[r2SCAN shifted to the HSE06 gap] pre-perovskite TiPbO3: long-wavelength index of refraction = 2.26, high-frequency dielectric constant = 5.09, index of refraction n for 589 nm light = 2.34, zero-frequency electronic birefringence Δn(0) = 0.040, birefringence value (Δn) at λ = 589 nm = 0.046, constringence = 20; vs observed: TiPbO3 (P4mm): refractive index 2.6977 (at 589 nm), electronic permittivity 7 (300 K)